Calculated properties

[RPBE on r2SCAN+rVV10 geometries] zero-bias MIM junction of FE HfO2(001) (Pca2_1) with Mo(110) on both sides, 8 cation planes thick, bcc Mo strained to fit the film, abrupt single-domain model, polarization counted from cubic fluorite, with 1/2 N added for each outermost cation at its top interface, polarized toward the top interface (remark: not checked against measurements; includes any change in the interface's reconstruction): uncorrected N incorporation energy at the stoichiometric interface, referenced to N2 at 0 K = -1.40 eV per N added
[spin-polarized r2SCAN+rVV10 on geometries relaxed without spin] zero-bias junction of w-AlN(0001) with Ti-terminated TiN(111) on both sides, 8 cation planes thick, rock-salt TiN strained to fit the film, abrupt single-domain model, with 2/3 N added for each outermost cation at its top interface, polarized toward the top interface (remark: not checked against measurements; includes any change in the interface's reconstruction): uncorrected N incorporation energy at the stoichiometric interface, referenced to N2 at 0 K = -2.84 eV per N added